* a-InGaZnO₄ at a low density of 4.75 g/cm³, O atom (bonded to 1 In, 1 Ga and 1 Zn; 3.15 Å from the defect) at an O vacancy holding one H (charge +1; as H on metal; the missing O was bonded to 2 In and 1 Ga; nearest metals Ga at 1.7 Å, In at 2.2 Å, In at 2.3 Å, Ga at 3.0 Å and Zn at 3.1 Å): r2SCAN meta-GGA (remark: not checked against measurements; a learned potential made the glass; without the cell's charged background, about 0.2 eV higher per unit of positive charge; with the core hole its sign may differ) initial-state chemical shift of the O 1s binding energy from its mean in the defect-free film -0.05 eV, O 1s binding energy shift in the initial-state approximation, relative to the same atom without the defect -0.24 eV